Computed values

amorphous indium gallium zinc oxide with an atomic ratio of In:Ga:Zn = 5:1:6, Zn atom (bonded to 4 O at 1.90 to 2.16 Å), quenched, defect-free, sample ID 2 | HSE06 on r2SCAN geometries (remark: such values missed their lab check; a learned potential made the glass; the sign means little, as η is near 1) | quadrupole coupling C_Q of ⁶⁷Zn -24.0 MHz
a-InGaZnO4 (cooling rate 3 K/ps), O atom (bonded to 1 In, 2 Ga and 1 Zn; 2.57 Å from the defect) at an O vacancy holding one H (charge +1; as H on metal; the missing O was bonded to 3 In and 1 Zn; nearest metals In at 2.1 Å, In at 2.1 Å, In at 2.5 Å, Zn at 2.7 Å and Ga at 3.1 Å) | r²SCAN (remark: such values missed their lab check; a learned potential made the glass) | quadrupole coupling C_Q of ¹⁷O 2.03 MHz | field-gradient asymmetry η 0.55